{"formula": "reaction Ti(N(CH3)2)2Cl2(g) + 6 SiHCl3(g) → TiSi2(s) + 3 SiCl4(g) + 2 CH3NCH2(g) + SiCl2(g) + H2(g) + 6 HCl(g)", "xc": "ωB97M-V with measured sublimation enthalpies and rev-vdW-DF2's formation energy of the solid", "remark": "this method missed its lab check", "enthalpy of reaction at 298 K [eV]": 7.90}